clean (0001) facet of α-phase Al₂O₃, ordered monolayer of the phosphonic acid C8H19O3P (R-PO(OH)2 → RPO3H* + H*, R = octyl, H* on a surface anion), 3.41 molecules/nm², 2 per cell by rev-vdW-DF2 (remark: this kind of calculation missed its lab check; such tilts were far too large; protons moved, so the layer isn't quite the equation's product; includes a rearrangement of the surface) => mean tilt angle θ of the tails relative to the surface normal 50 °
clean molybdenum (110) surface, ordered monolayer of the carboxylic acid C5H10O2 (R-COOH → RCOO* + ½ H2, R = butyl), 4.09 molecules/nm², 2 per cell by rev-vdW-DF2 (remark: this kind of calculation missed its lab check; such tilts were far too large; a carboxylate has bent over, and binds through its carbon too) => mean tilt angle θ of the tails relative to the surface normal 51.5 °
clean copper (111) surface, ordered monolayer of the thiol C4H10S (R-SH → RS* + ½ H2, R = butyl), 5.21 molecules/nm², 2 per cell by rev-vdW-DF2 (remark: this kind of calculation missed its lab check; without the metal adatoms that real thiolates bind; such tilts were far too large) => mean tilt angle θ of the tails relative to the surface normal 35 °
bare anatase TiO2(101), ordered monolayer of the carboxylic acid C11H5F17O2 (R-COOH → RCOO* + H*, R = 1H,1H,2H,2H-perfluorodecyl, H* on a surface anion), 2.07 molecules per nm², 2 per cell by rev-vdW-DF2 (remark: this kind of calculation missed its lab check; such tilts were far too large) => mean tilt angle θ of the tails relative to the surface normal 61 °
bare monoclinic HfO2(001), ordered monolayer of the carboxylic acid C5H10O2 (R-COOH → RCOO* + H*, R = butyl, H* on a surface anion), 2.53 molecules per nm², 2 per cell by rev-vdW-DF2 (remark: this kind of calculation missed its lab check; such tilts were far too large; includes a rearrangement of the surface) => mean tilt angle θ of the tails relative to the surface normal 63.5 °
Si(111) with every atop Si site capped by one H atom, ordered monolayer of the alkene C12H7F17 (Si-H* + R-CH=CH2 → Si-CH2CH2R*, R = 1H,1H,2H,2H-perfluorodecyl), 3.13 molecules/nm², 2 per cell by rev-vdW-DF2 (remark: this kind of calculation missed its lab check; such tilts were far too large) => mean tilt angle θ of the tails relative to the surface normal 38 °
bare (100) surface of TiN, ordered monolayer of the thiol C10H5F17S (R-SH → RS* + ½ H2, R = 1H,1H,2H,2H-perfluorodecyl), 3.74 molecules/nm², 2 per cell by rev-vdW-DF2 (remark: this kind of calculation missed its lab check; such tilts were far too large) => mean tilt angle θ of the tails relative to the surface normal 20 °
bare Ru(0001), ordered monolayer of the amine C6H7N (R-NH2 → RNH2*, R = phenyl), 3.97 molecules per nm², 2 per cell by rev-vdW-DF2 (remark: this kind of calculation missed its lab check; such tilts were far too large) => mean tilt angle θ of the tails relative to the surface normal 45 °
bare (111) surface of Cu₂O, ordered monolayer of the phosphonic acid C11H25O3P (R-PO(OH)2 → RPO3H* + H*, R = undecyl, H* on a surface anion), 4.84 molecules/nm², 3 per cell by rev-vdW-DF2 (remark: this kind of calculation missed its lab check; such tilts were far too large; a non-stoichiometric surface may be more stable; not every molecule is bonded to the surface; protons moved, so the layer isn't quite the equation's product; includes a rearrangement of the surface) => mean tilt angle θ of the tails relative to the surface normal 29.3 °